Computed values

## Fr$_2$H$_4$Ni in I4/mmm, No. 139
PET-MAD-S 1.6 (machine-learned potential) results
Hill shear modulus: 6.65 GPa
Hill-averaged Young's modulus: 17.10 GPa
elastic constant C$_{11}$: 20.90 GPa
elastic constant C$_{12}$: 8.10 GPa
elastic constant C$_{13}$: 7.51 GPa
elastic constant C$_{33}$: 34.35 GPa

## Cu$_{15}$Pd in P$\bar{6}$m2, No. 187
EAM (force field) results
Hill shear modulus: 39.19 GPa
Hill-averaged Young's modulus: 107.3 GPa
elastic constant C$_{11}$: 202.3 GPa
elastic constant C$_{12}$: 123.9 GPa
elastic constant C$_{13}$: 79.81 GPa
elastic constant C$_{33}$: 256.9 GPa

## Al$_4$As$_3$GaN$_2$ in I$\bar{4}$m2, No. 119
r²SCAN results
Hill shear modulus: 58.69 GPa
Hill-averaged Young's modulus: 148.6 GPa
elastic constant C$_{11}$: 195.9 GPa
elastic constant C$_{12}$: 60.49 GPa
elastic constant C$_{13}$: 80.39 GPa
elastic constant C$_{33}$: 129.3 GPa

## Bi$_2$Ca$_4$O$_2$Sr in Pmm2, No. 25
r²SCAN results
Hill shear modulus: 32.84 GPa
Hill-averaged Young's modulus: 81.61 GPa
Hill-averaged Poisson ratio: 0.242
polycrystalline longitudinal elastic wave velocity v$_l$: 4.351 km s⁻¹
shear sound speed (polycrystalline): 2.537 km s⁻¹

## Os$_4$Rh$_5$ in I4/mmm, No. 139
PET-OMat-S (machine-learned potential) results
Hill shear modulus: 171.6 GPa
Hill-averaged Young's modulus: 430.1 GPa
elastic constant C$_{11}$: 539.5 GPa
elastic constant C$_{12}$: 125.9 GPa
elastic constant C$_{13}$: 207.2 GPa
elastic constant C$_{33}$: 456.9 GPa

## Cu2In2SnSb in R3m, on the lattice of Au2In2SnSb
GGA-PBEsol results
Hill shear modulus: 13.83 GPa
Hill-averaged Young's modulus: 36.56 GPa
elastic constant C$_{11}$: 54.20 GPa
elastic constant C$_{12}$: 21.76 GPa
elastic constant C$_{13}$: 26.89 GPa
elastic constant C$_{33}$: 47.88 GPa

## Fe$_3$Re$_5$ in Cmmm, No. 65
MACE-MPA-0 (machine-learned potential) results
Hill shear modulus: 120.9 GPa
Hill-averaged Young's modulus: 315.2 GPa
Hill-averaged Poisson ratio: 0.303
polycrystalline longitudinal elastic wave velocity v$_l$: 5.014 km s⁻¹
shear sound speed (polycrystalline): 2.663 km s⁻¹
θ$_D$^el: 373.2 K

## AsKNa$_2$O$_4$ in I222, No. 23, in the KAg$_2$AsO$_4$ lattice
MACE-MPA-0 (machine-learned potential) results
Hill shear modulus: 19.33 GPa
Hill-averaged Young's modulus: 48.40 GPa
Hill-averaged Poisson ratio: 0.252
polycrystalline longitudinal elastic wave velocity v$_l$: 4.547 km s⁻¹
shear sound speed (polycrystalline): 2.618 km s⁻¹
θ$_D$^el: 340.1 K